{"formula": "MoHfAg2O6", "sg": "R-3, No. 148", "xc": "DFT-PBE", "hole effective mass (harmonic mean over directions) [mₑ]": 2.056}
{"formula": "SbNbC2", "case": "sheet, -2.4% uniaxial strain in its plane, at right angles to a shortest lattice vector", "xc": "DFT-PBEsol", "hole effective mass (harmonic mean over directions) [mₑ]": 0.611, "E(ε) − E(0) [meV/atom]": 5.958, "2D uniaxial stress σ (positive in tension) [N/m]": -3.139}